Simulation summary

## tantalum nitride (TaN) (space group P-62m, no. 189), vacancy-assisted manganese migration, on the Ta sublattice, in a pair with one Ta vacancy
RPBE on r2SCAN geometries results
remark: not checked against measurements; activation energies built on it missed their lab check
migration energy in the (001) plane: 3.86 eV
upper limit on the migration energy for diffusion in all three dimensions: 4.55 eV
highest saddle-point energy for solute jumps, relative to the most stable solute–vacancy pair: 1.03 eV

## Ti (space group P63/mmc), Cd migration by the vacancy mechanism, on Ti's site, paired with a vacancy of Ti
PBEsol on r2SCAN geometries results
remark: not checked against measurements; a structure wasn't relaxed in its final electronic state
migration energy in the (001) plane: 0.60 eV
upper limit on the migration energy for diffusion in all three dimensions: 0.75 eV
highest saddle-point energy for solute jumps, relative to the most stable solute–vacancy pair: 0.58 eV
impurity–vacancy binding energy (positive if attractive): 0.16 eV

## diffusion of the Al self-interstitial along the (112)[1-10] symmetric tilt grain boundary in θ-CuAl2
r²SCAN results
remark: not checked against measurements; the defect's lowest form includes an antisite, and might come apart; a path might leave an antisite behind; may depend on the cell's width
[11-1] migration barrier: 0.99 eV
excess migration barrier over bulk for the easiest direction: 0.10 eV
migration barrier in the easiest direction minus the bulk's, plus the segregation energy: -0.98 eV

## titanium monosilicide (TiSi) (space group Pnma, no. 62), vacancy-assisted silver migration, substituting for Ti, with an Ti vacancy partner, cell setting b < c < a
PBEsol on r2SCAN geometries results
remark: not checked against measurements; activation energies built on it missed their lab check
migration barrier Em (∥ [010]): 3.23 eV
upper limit on the migration energy for diffusion in all three dimensions: 3.73 eV
highest saddle-point energy for solute jumps, relative to the most stable solute–vacancy pair: 2.02 eV

## tungsten disilicide (WSi2) (space group I4/mmm, no. 139), Si_i defect
r²SCAN results
remark: this method missed its lab check on diffusion in compounds
activation energy for migration within the ab plane: 0.41 eV
c-axis migration barrier: 2.53 eV

## Mo (space group Im-3m), Bi migration by the vacancy mechanism, on Mo's site, paired with a vacancy of Mo
PBEsol on r2SCAN geometries results
remark: not checked against measurements
3D migration barrier: 1.85 eV
highest saddle-point energy for solute jumps, relative to the most stable solute–vacancy pair: 0.33 eV
impurity–vacancy binding energy (positive if attractive): 0.95 eV

## diffusion of the pair of substitutional Ag and a vacancy on Al sites along the coincidence interface of Al3Sc(111) with O-terminated α-quartz SiO2(0001), 3:4 supercell match, relative rotation 30°, with the strain (1.7% and 1.7%) applied to SiO2
RPBE results
remark: the same calculation in r2SCAN missed its lab check; an idealized interface; a lower structure may exist
[10-1] migration barrier: 1.96 eV
[-12-1] migration barrier: 1.96 eV
excess migration barrier over bulk for the easiest direction: 1.00 eV
migration barrier in the easiest direction minus the bulk's, plus the segregation energy: -0.81 eV

## HfC (space group Fm-3m), Pt migration by the vacancy mechanism, on C's site, paired with a vacancy of C
RPBE on r2SCAN geometries results
remark: not checked against measurements; activation energies built on it missed their lab check
3D migration barrier: 3.69 eV
highest saddle-point energy for solute jumps, relative to the most stable solute–vacancy pair: 1.93 eV

## ScAl (space group Pm-3m), Mn migration by the vacancy mechanism, on Sc's site, paired with a vacancy of Sc
RPBE on r2SCAN geometries results
remark: not checked against measurements; the whole cell distorts, so it may depend on the cell's size; an upper bound; activation energies built on it missed their lab check
3D migration barrier: 1.47 eV
highest saddle-point energy for solute jumps, relative to the most stable solute–vacancy pair: 1.31 eV

## ruthenium monosilicide (RuSi) (space group Pm-3m, no. 221), vacancy-assisted lithium migration, on the Si sublattice, in a pair with one Si vacancy
optB86b-vdW on r2SCAN geometries results
remark: not checked against measurements; activation energies built on it missed their lab check
3D migration barrier: 2.17 eV
highest saddle-point energy for solute jumps, relative to the most stable solute–vacancy pair: 2.17 eV

## diffusion of the pair of substitutional Pd and a vacancy on Ni sites along the Σ5 (310)[001] symmetric tilt grain boundary in CsCl-type NiAl
RPBE results
remark: not checked against measurements; a lower path may exist
[001] migration barrier: 1.67 eV

## dinickel silicide (Ni2Si) (space group Pnma, no. 62), vacancy-assisted tin migration, substitutional on the Ni site, paired with a Ni vacancy, b < a < c setting
optB86b-vdW on r2SCAN geometries results
remark: not checked against measurements; an upper bound; activation energies built on it missed their lab check
migration barrier Em (∥ [010]): 1.35 eV
upper bound on the migration barrier within the (001) plane: 1.42 eV
upper limit on the migration energy for diffusion in all three dimensions: 1.49 eV
highest saddle-point energy for solute jumps, relative to the most stable solute–vacancy pair: 0.99 eV